With DFT (r2SCAN), we obtain for In₂Ni₄La₃ (#12) (remark: doubtful: the average over energy may be far from the value at the Fermi level itself, and can even change the other way) an electronic density of states near the Fermi level (within about 0.4 eV) of 0.730 states/eV per atom.
Calculations on Ti6TeSe (Pm-3) with MS2 yield an electronic density of states near the Fermi level (within about 0.4 eV) of 1.280 states/eV per atom.